compound	space group	system	theory	remark	result
AlNb₂V₃	R3̄m	-2.4% (112̄0) biaxial strain	HSE	-	average DOS within approximately ±0.2 eV of the Fermi level 0.762 states/eV per atom; strain energy per atom 14.29 meV atom⁻¹; average in-plane stress (σ_xx + σ_yy)/2 (tensile > 0) -6.984 GPa
NbRu₃	Pmm2	-	DFT-LDA	-	average DOS within approximately ±0.2 eV of the Fermi level 1.045 states/eV per atom; Fermi velocity averaged over the Fermi surface 3.643 10⁵ m/s
ZrPtAg2	Cmcm	-	rSCAN	-	average DOS within approximately ±0.2 eV of the Fermi level 0.527 states/eV per atom
GaMg	Pm3̄m	-	r2SCAN+SOC	-	average DOS within approximately ±0.2 eV of the Fermi level 0.317 states/eV per atom; Fermi velocity averaged over the Fermi surface 14.95 10⁵ m/s; Drude plasma energy ħω_p averaged over directions 10.42 eV; direction-averaged ρλ 7.203 10⁻¹⁶ Ω m²
La₂TeTi	R3̄m	-	r²SCAN	not the ground state	average DOS within approximately ±0.2 eV of the Fermi level 0.672 states/eV per atom; Fermi velocity averaged over the Fermi surface 2.380 10⁵ m/s; spin polarisation near the Fermi level -16.56 %; maximum spin magnetic moment on a single atom 1.484 μ_B
TeTi₃	Cmcm	-	HSE	-	average DOS within approximately ±0.2 eV of the Fermi level 0.395 states/eV per atom
AlNiY	P6̄2m	-	HSE03+SOC	-	average DOS within approximately ±0.2 eV of the Fermi level 0.650 states/eV per atom
Au₂RhRu	I4̄m2	-	HSE12s	-	average DOS within approximately ±0.2 eV of the Fermi level 0.681 states/eV per atom; Fermi velocity averaged over the Fermi surface 3.561 10⁵ m/s